Q: What does PBE0-D3(BJ) give for the gas-phase reaction PCl2(OH) → PCl2 + OH (remark: not checked against measurements)?
A: The BDE at 298 K is 391.3 kJ mol⁻¹ and the entropy of reaction, ΔS_rxn (T = 298 K, P = 1 bar) is 156 J/(mol K).

Task: estimate the r²SCAN-D4//PBE0-D3(BJ) result for the gas-phase reaction WMe6 → WMe5 + Me.
Answer: BDE at 298 K 140.3 kJ mol⁻¹

Task: estimate the ωB97M-V//PBE0-D3(BJ) result for the gas-phase reaction Te(iBu)Cl → TeCl + iBu (remark: spin-orbit coupling is treated only roughly).
Answer: BDE at 298 K 216.3 kJ mol⁻¹, Gibbs free energy of reaction at 298 K and 1 bar 166 kJ mol⁻¹, Gibbs free energy of reaction at 500 K and 1 bar 130 kJ mol⁻¹ and Gibbs free energy of reaction at 700 K and 1 bar 94 kJ mol⁻¹

Q: What does ωB97M(2)//PBE0-D3(BJ) give for the gas-phase reaction Mo(NtBu)2Cl2 → Mo(NtBu)2Cl + Cl?
A: The BDE at 298 K is 415.1 kJ mol⁻¹.

Task: estimate the ωB97M-V//PBE0-D3(BJ) result for the gas-phase reaction AsMe2(NH2) → AsMe2 + NH2 (remark: not checked against measurements).
Answer: BDE at 298 K 288.6 kJ mol⁻¹, Gibbs free energy of reaction at 298 K and 1 bar 242 kJ mol⁻¹, Gibbs free energy of reaction at 500 K and 1 bar 210 kJ mol⁻¹ and Gibbs free energy of reaction at 700 K and 1 bar 180 kJ mol⁻¹

Task: estimate the ωB97M(2)//PBE0-D3(BJ) result for the gas-phase reaction IrCl(cod) → Ir(cod) + Cl (cod: 1,5-cyclooctadiene) (remark: not checked against measurements).
Answer: BDE at 298 K 460.9 kJ mol⁻¹

Task: estimate the ωB97M-V//PBE0-D3(BJ) result for the gas-phase reaction SiMe3(hmds) → SiMe3 + hmds (hmds: bis(trimethylsilyl)amido) (remark: not checked against measurements).
Answer: BDE at 298 K 465.5 kJ mol⁻¹, Gibbs free energy of reaction at 298 K and 1 bar 395 kJ mol⁻¹, Gibbs free energy of reaction at 500 K and 1 bar 347 kJ mol⁻¹ and Gibbs free energy of reaction at 700 K and 1 bar 300 kJ mol⁻¹

Q: What does PBE0-D3(BJ) give for the gas-phase reaction Ta(iBu)Cl4 → TaCl4 + iBu?
A: The BDE at 298 K is 211.7 kJ mol⁻¹ and the entropy of reaction, ΔS_rxn (T = 298 K, P = 1 bar) is 195 J/(mol K).